r2SCAN+rVV10 predicts that the (120) surface of InAl4N5 (I-4) has an ionization potential of 5.61 eV.